Calculated properties

formula & space group & method & result \\
\hline
orthorhombic lanthanum dioxycarbonate (La$_{2}$O$_{2}$(CO$_{3}$)) & Ama2 & DFT (r2SCAN) & 2p orbital population per O atom (occupied states) 4.7; occupied O 2p band center relative to the valence band maximum -2.15 eV \\
KCuCm2Se4 & Cmcm & r2SCAN+rVV10 & 3p orbital population per K atom (occupied states) 6.0; occupied K 3p band center relative to the valence band maximum -13.69 eV; 3d orbital population per Cu atom (occupied states) 9.7; occupied Cu 3d band center relative to the valence band maximum -1.77 eV; Cm 6d electron count per atom (filled states) 2.0; Cm 5f electron count per atom (filled states) 7.2 \\
BaScF5 & C2/c & DFT (r2SCAN) & 5p orbital population per Ba atom (occupied states) 5.9; occupied Ba 5p band center relative to the valence band maximum -8.32 eV; 3d orbital population per Sc atom (occupied states) 1.0; occupied Sc 3d band center relative to the valence band maximum -2.33 eV; 2p orbital population per F atom (occupied states) 5.7; occupied F 2p band center relative to the valence band maximum -1.52 eV \\
double perovskite Ba$_{2}$ScTaO$_{6}$ & Fm-3m & DFT (r2SCAN) & 2p orbital population per O atom (occupied states) 5.1; occupied O 2p band center relative to the valence band maximum -1.83 eV \\
CrRu5Al4 & P4/mmm & DFT (r2SCAN) & 3d orbital population per Cr atom (occupied states) 4.9; mean energy of the filled chromium 3d states measured from the Fermi level -2.40 eV; 4d orbital population per Ru atom (occupied states) 7.5; mean energy of the filled ruthenium 4d states measured from the Fermi level -2.35 eV; 3p orbital population per Al atom (occupied states) 2.0; mean energy of the filled aluminum 3p states measured from the Fermi level -3.73 eV \\
Hf3PdPt2In2Al & Amm2 & DFT (r2SCAN) & 5d orbital population per Hf atom (occupied states) 2.9; mean energy of the filled hafnium 5d states measured from the Fermi level -3.00 eV; 4d orbital population per Pd atom (occupied states) 9.2; mean energy of the filled palladium 4d states measured from the Fermi level -4.34 eV; 5d orbital population per Pt atom (occupied states) 8.8; mean energy of the filled platinum 5d states measured from the Fermi level -4.39 eV \\
monoclinic SrGeMoO$_{5}$ & C2/c & r2SCAN+U & 2p orbital population per O atom (occupied states) 5.0; occupied O 2p band center relative to the valence band maximum -4.16 eV \\
triclinic AgCr(PO$_{4}$)$_{2}$ & P-1 & r2SCAN+U & 2p orbital population per O atom (occupied states) 4.9; mean energy of the filled oxygen 2p states measured from the Fermi level -3.49 eV \\
orthorhombic Y$_{3}$ZrSb$_{4}$ & Cmmm & r2SCAN+rVV10 & 4d orbital population per Y atom (occupied states) 2.1; 4d orbital population per Zr atom (occupied states) 2.9; mean energy of the filled zirconium 4d states measured from the Fermi level -2.73 eV; 5s orbital population per Sb atom (occupied states) 1.5; mean energy of the filled antimony 5s states measured from the Fermi level -9.71 eV; 5p orbital population per Sb atom (occupied states) 3.9 \\
AgIn4F12 & I4/mmm & DFT (r2SCAN) & 2p orbital population per F atom (occupied states) 5.5; mean energy of the filled fluorine 2p states measured from the Fermi level -6.86 eV \\
Rb3Co2Br8 & R-3m & r2SCAN+U+rVV10 & 4p orbital population per Rb atom (occupied states) 6.0; mean energy of the filled rubidium 4p states measured from the Fermi level -9.48 eV; 3d orbital population per Co atom (occupied states) 7.3; mean energy of the filled cobalt 3d states measured from the Fermi level -3.19 eV; 4p orbital population per Br atom (occupied states) 5.6; mean energy of the filled bromine 4p states measured from the Fermi level -1.49 eV \\
tetragonal Ag$_{4}$SbSe & P4/mmm & DFT (r2SCAN) & 4d orbital population per Ag atom (occupied states) 9.9; mean energy of the filled silver 4d states measured from the Fermi level -4.56 eV; 5s orbital population per Sb atom (occupied states) 1.8; mean energy of the filled antimony 5s states measured from the Fermi level -9.69 eV; 5p orbital population per Sb atom (occupied states) 3.9; mean energy of the filled antimony 5p states measured from the Fermi level -3.10 eV \\
MnGeO3 & Pmma & r2SCAN+U & 2p orbital population per O atom (occupied states) 5.1; occupied O 2p band center relative to the valence band maximum -4.00 eV \\
orthorhombic ZnNiCrO(PO$_{4}$)$_{2}$ & Pnma & r2SCAN+U & 3d orbital population per Zn atom (occupied states) 10; occupied Zn 3d band center relative to the valence band maximum -5.53 eV; 3d orbital population per Ni atom (occupied states) 8.2; occupied Ni 3d band center relative to the valence band maximum -2.65 eV; 3d orbital population per Cr atom (occupied states) 4.0; occupied Cr 3d band center relative to the valence band maximum -3.26 eV \\
monoclinic Sn$_{5}$S$_{2}$I$_{6}$ & C2/m & r2SCAN+rVV10 & 5s orbital population per Sn atom (occupied states) 1.9; occupied Sn 5s band center relative to the valence band maximum -5.55 eV; 5p orbital population per Sn atom (occupied states) 1.7; 3p orbital population per S atom (occupied states) 4.6; occupied S 3p band center relative to the valence band maximum -3.10 eV; 5p orbital population per I atom (occupied states) 5.2 \\
tetragonal Y$_{2}$RhPd$_{3}$Ge$_{4}$ & P-4m2 & DFT (r2SCAN) & 4d orbital population per Y atom (occupied states) 2.0; mean energy of the filled yttrium 4d states measured from the Fermi level -2.59 eV; 4d orbital population per Rh atom (occupied states) 8.4; mean energy of the filled rhodium 4d states measured from the Fermi level -2.91 eV; 4d orbital population per Pd atom (occupied states) 9.2; mean energy of the filled palladium 4d states measured from the Fermi level -4.03 eV \\